r2SCAN+rVV10 predicts that the point defect Cl_{As} in ordered AlSb₀.₅As₀.₅ [P4̄m2, #115] (atomically ordered alloy) has a Bader charge on Cl for defect charge state q = +2 of -0.91 e and a Bader charge on Cl for defect charge state q = 0 of -0.96 e.